vdW-DF2 predicts that Bi5La3Ti (P63/mcm) (remark: doubtful: it includes the strain energy of another functional's geometry) has a heat of formation of -0.6 eV atom⁻¹.
PET-MAD-S 1.6 (machine-learned potential) gives Al2As2B2PSb (P1) a heat of formation of 0.0 eV atom⁻¹.
r2SCAN+SOC gives CuGaGe (F-43m) (remark: doubtful: it includes the strain energy of another functional's geometry) a heat of formation of 0.0 eV atom⁻¹.
PET-MAD-S 1.6 (machine-learned potential) predicts that a 2D sheet of S10TaZr4 (C2/m) (1 layer thick) (remark: doubtful: it includes the strain energy of another functional's geometry) has a heat of formation of -1.7 eV atom⁻¹.
HSE06 gives Al2In3NP4 (Cm) a heat of formation of -0.4 eV atom⁻¹.
PET-OMat-S (machine-learned potential) predicts that Nb4NiZr4 (I4/mmm) has a heat of formation of 0.1 eV atom⁻¹.
PBEsol gives Au6In2Pd (C2/m) a heat of formation of -0.2 eV atom⁻¹.
SevenNet-0 (machine-learned potential) gives Pd6NiSn (P4/mmm) a heat of formation of -0.2 eV atom⁻¹.
SevenNet-l3i5 (machine-learned potential) gives CdCu6Ga2Mg3 (P3m1) a heat of formation of -0.2 eV atom⁻¹.
MS-PBEl gives Zr2Ta4Mo2SiGe3 (C2) (remark: doubtful: it includes the strain energy of another functional's geometry) a heat of formation of -0.4 eV atom⁻¹.
PBEsol predicts that Ba4S12Sn3Te (Pm) has a heat of formation of -1.1 eV atom⁻¹.
r2SCAN predicts that AgAs2La2S (C2/m) has a heat of formation of -1.5 eV atom⁻¹.